Crystal; Symmetry; Method; Result
orthorhombic Cr3SiB4; Pmmm; DFT-r2SCAN; "elastic modulus c44 160 GPa; elastic modulus c55 126 GPa; elastic modulus c66 184 GPa"
hexagonal ErPdSn; P-62m; DFT-r2SCAN; "real relative permittivity (n² − k²) at 633 nm -2.2; ε″(633 nm) 18"